When Ge in place of one Mo atom 2.5 Å below the Mo(111) surface is calculated with rev-vdW-DF2, the h_Ge above the clean-surface top atomic plane is -2.53 angstrom, the deviation of the germanium atom from the regular lattice position is 0.08 angstrom, the nearest Ge–Mo separation is 2.54 angstrom, the AIM atomic charge q_Ge is -0.36 e and the largest atomic displacement in the host lattice is 0.04 angstrom.

When the first intermediate in the aqueous cleavage of the Si-Ge bond of Si(OSiH3)2(GeH3)-GeH3 (a cluster model of SiGe under its native oxide) by HF (3 further explicit waters, etchant at 1 mol/L, associative path; at this point: adduct) is calculated with B3LYP-D4/C-PCM, the d(Si–Ge) for the bond to the leaving group is 2.406 angstrom, the length of the new Si-F bond is 1.777 angstrom and the angle between the newly bound group and the leaving group at the reaction center is 89 degrees.

When a free-standing (001) slab of polar orthorhombic (Pca21) Hf0.5Zr0.5O2 with 6 cation layers (polar axis: c, cation order: alternating Hf/Zr planes, H2O uptake per face: 4 per 26 Å² cell, face labels: by as-cut polarization) is calculated with LDA on r²SCAN+rVV10 geometries (remark: not checked against measurements), the total energy of the corresponding bulk phase relative to the bulk m-phase (P21/c) is 43.9 meV per cation.

When the gas-phase dissociative electron attachment e⁻ + SeO2F → SeOF⁻ + O is calculated with B2GP-PLYP-D3(BJ)//ωB97X-D3(BJ) (remark: not checked against measurements), the reaction threshold energy from thermochemistry at 0 K is 0.65 eV.

When tetragonal (P42/nmc) HfO2 with Sr on 6.25% of the cation sites and compensating vacancies on 3.12% of the O sites, with the dopants filling adjacent cation planes in turn, normal to the polar phase's b axis (stress-free, Hf30Sr2O62 cell) is calculated with PBEsol (remark: not checked against measurements; the tetragonal cell is distorted, and is tetragonal only on average), the shortest pseudocubic lattice parameter is 5.099 angstrom, the intermediate axis length of the pseudocubic unit cell is 5.110 angstrom and the longest pseudocubic lattice constant is 5.110 angstrom.

We ran r²SCAN+rVV10 on rescaled r²SCAN geometries on an interstitial B atom (B(i)) in RuAl (space group Pm-3m) (in 1 bar B2H6 + 1 bar H2, provided no compound precipitates) (remark: not checked against measurements; beyond the dilute limit, so only a formal value) and found that its log₁₀ solubility of B (B/host atomic ratio) at 400 °C is -0.4 and its log₁₀ solubility of B (B/host atomic ratio) at 800 °C is 1.8.

We ran PBE0-D3(BJ)//ωB97X-D3(BJ) on the gas-phase ion-pair formation e⁻ + ZnCl(iPr-amd) → Zn(iPr-amd)⁺ + Cl⁻ + e⁻ (iPr-amd: N,N'-diisopropylacetamidinato) (remark: not checked against measurements) and found that its reaction threshold energy from thermochemistry at 0 K is 7.50 eV.

When an O atom (bonded to 2 Ga and 1 Zn at 1.84 to 2.04 Å) in amorphous InGaZnO4 of low density (5.24 g/cm³) (defect-free, quenched sample 4) is calculated with r2SCAN (remark: such values missed their lab check; a learned potential made the glass), the electric quadrupole coupling constant C_Q of the O-17 nucleus is 6.11 MHz and the quadrupole asymmetry parameter η is 0.29.

We ran HSE06 at r²SCAN's lattice on a Hf–O defect pair (Hf(Zr)–O(i)) in monoclinic ZrO2 (charge state +2, C1 symmetry) and found that its average distance between the defect O atom and 2 neighboring O atoms is 1.432 angstrom.

We ran HSE06//r²SCAN+rVV10 on initially bare amorphous Al2O3, after adsorbing 7.2 HCl per nm² (1.11 nm² cell) (remark: a rebuilt layer, which a real surface needn't reach; one patch of a glass that a learned potential made) and found that its modification-induced vacuum level shift, measured against the potential deep inside the slab is 2.08 eV.

When H interstitial near the amorphous ZrO2/amorphous Al2O3 interface (site in a-ZrO2 at 2.8 Å from interface no. 1, bound to 1 O in the +1 state and to 2 Zr in the -1 state) is calculated with TASK (remark: one site in one model; a metastable level in HSE06; the glass itself may hold the carrier; the H stays a proton, with its electrons on the stack's own atoms; its depth differs with its charge; the same calculation in HSE06 missed its lab check), the thermodynamic transition level ε(+1/0) relative to the valence band maximum of amorphous ZrO2 is 4.19 eV.

When the etch step (*O)SiF3 + H(g) → *O• + SiHF3(g) (H• breaking the last Si-O back bond, from the Si side; once the site has reacted with 2 HF) on α-cristobalite SiO2(101) with 4.9 F atoms per nm² (1.63 nm² surface cell) is calculated with transition-state theory on RPBE//r²SCAN+rVV10 (remark: r2SCAN+rVV10 missed its lab check on barriers; semilocal DFT tends to lower or remove radicals' barriers), the log10 r (r in s⁻¹ per free site) from the gas phase at 1 Torr, 25 °C is -26.7, the log10 r (r in s⁻¹ per free site) from the gas phase at 1 Torr, 250 °C is -13.1 and the log10 r (r in s⁻¹ per free site) from the gas phase at 1 Torr, 600 °C is -6.0.

When the second transition state in the aqueous cleavage of the Si-C bond of Si(OH)3-CH2SiH3 (a cluster model of SiC or SiCO) by OH⁻ (3 further explicit waters, etchant at 1 mol/L, associative path; at this point: Si-C breaks and H transfer) is calculated with ωB97M-V/SMD//B3LYP-D4, the Si-C Wiberg bond order (bond to the leaving group) is 0.16, the IAO partial charge of the central Si is 1.90 e and the IAO charge q(C) of the leaving atom is -1.25 e.

When the gas-phase dissociative ionization e⁻ + Me2SO → CH3S(O)CH2 + H⁺ + 2 e⁻ (parent molecule: dimethyl sulfoxide) is calculated with CCSD(T)//ωB97X-D3(BJ) (remark: not checked against measurements), the reaction threshold energy from thermochemistry at 0 K is 17.92 eV.

We ran r²SCAN+rVV10 on a 4-atom Pt cluster on a free monolayer of MoS2, with one top S in 16 missing (lowest heaped or upright form) and found that its minimum intra-cluster Pt-Pt bond length is 2.54 angstrom, its shortest bond length to surface S is 2.33 angstrom, its net atomic charge summed over the cluster, Bader method is -0.06 e, its μ_spin(cluster), Hirshfeld is 0.0 μ_B and its metal–support adhesion energy of the whole cluster, with the free cluster held in its adsorbed shape (positive if bound) is 7.58 eV.

When polar orthorhombic (Pca21) Hf0.75Zr0.25O2 with uncompensated vacancies on 1.56% of the O sites (stress-free, one quasi-random Hf24Zr8O63 cell, uniform polarization reversal with the polar and spacer layers swapping roles) is calculated with r²SCAN+rVV10, the average anion displacement during polarization switching, measured against the cations is 0.577 angstrom and the effective charge of an anion over its travel is -1.98 e.

When H3PO4-assisted hydrolysis of the Si–N bond in the silicon nitride cluster model Si(OH)2F-NHSiH3 in aqueous solution (3 added explicit waters, c(etchant) = 1 mol/L, associative path instead of the lowest path located) is calculated with LC-ωPBE-D3(BJ)/SMD//B3LYP-D4 (remark: this method missed its lab check; ωB97M-V's Si-N barriers are far below those from measured etch rates), the Gibbs free energy barrier at 25 °C (largest rise from the reactants or any preceding minimum) is 53.4 kJ/mol.

We ran r²SCAN+rVV10 on rescaled PBEsol geometries on the Ag (111) surface (space group Fm-3m) (without surface reconstruction) (remark: not checked against measurements) and found that its E_vac − EF is 4.47 eV. Measurements on it find a work function of 4.5 eV (single crystal, (111) face, 298 K, UPS secondary electron cutoff).

We ran HSE06 (partly with r²SCAN force constants) + T-matrix and Boltzmann transport on substitutional Sb (SbC) in C (space group Fd-3m) (defect charge +1, carrier-phonon scattering not included) (remark: the same calculation in r2SCAN missed its lab check on dopants that give free carriers; from a small supercell, whose images affect the defect strongly) and found that its critical defect concentration for a 10% drop in κL at room temperature is 1e+18 cm^-3 and its critical defect concentration for a 50% drop in κL at room temperature is 1.6e+19 cm^-3.

We ran transition-state theory on ωB97M-V//r²SCAN+rVV10 on the reaction O-H* + Ru(tmm)(CO)3 → O-Ru(CO)3(tmm·H)* (Ru(tmm)(CO)3 = tricarbonyl(trimethylenemethane)ruthenium) at a full inhibitor layer of 3-hexyne (bound by hexyne + H* → C6H11*; 2.7 per nm²), less one molecule per cell, on amorphous TiO2 with 4.1 OH per nm² (1.46 nm² cell, gas at 10 Pa) (remark: not checked against measurements; its electronic state is in doubt; one patch of a glass that a learned potential made; the product can fall back, so it assumes a further step that takes 1 s; with estimated vibrations) and found that its log₁₀ of the net reaction rate per surface site (s⁻¹) at 150 °C, side reactions ignored is -8.9, its log₁₀ of the net reaction rate per surface site (s⁻¹) at 250 °C, side reactions ignored is -7.6 and its log₁₀ of the net reaction rate per surface site (s⁻¹) at 350 °C, side reactions ignored is -8.1.

When substitutional Ta (TaSi) in diamond cubic Si (charge -1, spin 1, about Td symmetry, nucleus: Si with 3 Si at 2.34 Å and 1 Ta at 2.49 Å, 2.49 Å from the atom with the most spin, mean of 4 alike) is calculated with HSE06, the net spin within the atom's Voronoi cell is 0.061 electrons, the Ns↑ − Ns↓ in the atom's PAW sphere is -0.006 electrons, the site-projected net spin of p character (PAW sphere) is -0.014 electrons and the d-projected spin magnetization within the atom's PAW sphere is 0.012 electrons.

When one Ir atom on suspended single-layer 1H-MoSe2 containing one Mo vacancy is calculated with HSE06+rVV10 on r²SCAN+rVV10 geometries (remark: not checked against measurements; leaving the opening costs more), the barrier to cross the sheet from its most stable binding site is 5.15 eV.

We ran LAK on FeB-type HfSi (relaxed using the r2SCAN functional, b the shortest axis and a the longest) and found that its Sharvin conductance per unit area through the (111) plane is 0.240 ×10¹⁵ S/m².

We ran HSE06 (as a correction to r²SCAN forces) on wurtzite AlN and found that its length of lattice vector a is 3.104 angstrom and its unit-cell parameter c is 4.975 angstrom. As measured, it has a = 3.111, c = 4.979 Å (wurtzite).